{"formula": "Cr2S3", "sg": "P-3", "xc": "DFT-r2SCAN", "formation enthalpy [eV atom⁻¹]": -1.04, "experiment": "Cr2S3 (phase not stated): formation enthalpy = -110 kcal/mol (298 K)"}
{"formula": "Y5Fe2Ag2", "sg": "Cmce", "xc": "DFT-r2SCAN", "formation enthalpy [eV atom⁻¹]": -0.04}
{"formula": "TmPaGe2O8", "sg": "I-4m2", "xc": "DFT-r2SCAN", "formation enthalpy [eV atom⁻¹]": -2.92}
{"formula": "Ti2MoGe", "sg": "P4/mmm", "xc": "DFT-r2SCAN", "formation enthalpy [eV atom⁻¹]": -0.47}
{"formula": "Li3LuSb2", "sg": "P-3m1", "xc": "DFT-r2SCAN", "formation enthalpy [eV atom⁻¹]": -0.91}
{"formula": "Sr2NiB10", "sg": "Pbam", "xc": "DFT-r2SCAN", "formation enthalpy [eV atom⁻¹]": -0.44}
{"formula": "CaCuMg14O16", "sg": "P4/mmm", "xc": "DFT-r2SCAN", "formation enthalpy [eV atom⁻¹]": -2.80}
{"formula": "Ce4Mo4Al7C3", "sg": "P-1", "xc": "DFT-r2SCAN", "formation enthalpy [eV atom⁻¹]": -0.43}
{"formula": "IrSe2Br12", "sg": "C2/m", "xc": "r²SCAN+rVV10", "formation enthalpy [eV atom⁻¹]": -0.19}
{"formula": "Hf3AlCN", "sg": "P-3m1", "xc": "DFT-r2SCAN", "formation enthalpy [eV atom⁻¹]": -1.14}
{"formula": "RbBiZnF6", "sg": "P-31c", "xc": "DFT-r2SCAN", "formation enthalpy [eV atom⁻¹]": -2.65}
{"formula": "RbBeVSe3", "sg": "Cmcm", "xc": "DFT-r2SCAN", "formation enthalpy [eV atom⁻¹]": -1.10}
{"formula": "MoGe", "sg": "P213", "xc": "DFT-r2SCAN", "formation enthalpy [eV atom⁻¹]": -0.07}
{"formula": "CaZnAl", "sg": "Pnma", "xc": "DFT-r2SCAN", "formation enthalpy [eV atom⁻¹]": -0.34}
{"formula": "La4Ni3RuSi4", "sg": "P-4m2", "xc": "DFT-r2SCAN", "formation enthalpy [eV atom⁻¹]": -0.74}
{"formula": "AuSbO4", "sg": "Cc", "xc": "DFT-r2SCAN", "formation enthalpy [eV atom⁻¹]": -0.81}
{"formula": "Sc3NiAu2", "sg": "P4/mmm", "xc": "DFT-r2SCAN", "formation enthalpy [eV atom⁻¹]": -0.71}
{"formula": "CsNaHgCl4", "sg": "P21/m", "xc": "r²SCAN+rVV10", "formation enthalpy [eV atom⁻¹]": -1.62}
{"formula": "Nb6Cr5Al", "sg": "Immm", "xc": "DFT-r2SCAN", "formation enthalpy [eV atom⁻¹]": 0.10}
{"formula": "Cu2NiTeO6", "sg": "I212121", "xc": "r²SCAN+U", "formation enthalpy [eV atom⁻¹]": -1.05}
{"formula": "La2Mg4PtAu", "sg": "Amm2", "xc": "DFT-r2SCAN", "formation enthalpy [eV atom⁻¹]": -0.65}
{"formula": "Sr3GaBi", "sg": "C2/m", "xc": "r²SCAN+rVV10", "formation enthalpy [eV atom⁻¹]": -0.68}
{"formula": "YSc2Cu", "sg": "Cmcm", "xc": "DFT-r2SCAN", "formation enthalpy [eV atom⁻¹]": -0.12}
{"formula": "Sc6Si2Se3S", "sg": "C2/m", "xc": "DFT-r2SCAN", "formation enthalpy [eV atom⁻¹]": -1.57}
{"formula": "Sr4N2IF", "sg": "R-3m", "xc": "DFT-r2SCAN", "formation enthalpy [eV atom⁻¹]": -1.67}
{"formula": "ScTi2AlN", "sg": "P4/mmm", "xc": "DFT-r2SCAN", "formation enthalpy [eV atom⁻¹]": -1.05}
{"formula": "Ag3(PF6)Br2", "sg": "C2/m", "xc": "DFT-r2SCAN", "formation enthalpy [eV atom⁻¹]": -1.79}
{"formula": "BaCa2Au", "sg": "Cmcm", "xc": "DFT-r2SCAN", "formation enthalpy [eV atom⁻¹]": -0.44}
{"formula": "Ca3LaZn4", "sg": "P4/mmm", "xc": "DFT-r2SCAN", "formation enthalpy [eV atom⁻¹]": -0.27}
{"formula": "C9H15NO", "sg": "P21", "xc": "r²SCAN+rVV10", "formation enthalpy [eV atom⁻¹]": -0.23}
{"formula": "Ta6MnIn", "sg": "Pm-3", "xc": "DFT-r2SCAN", "formation enthalpy [eV atom⁻¹]": 0.03}
{"formula": "CaPt2InSi", "sg": "P4/nmm", "xc": "DFT-r2SCAN", "formation enthalpy [eV atom⁻¹]": -0.96}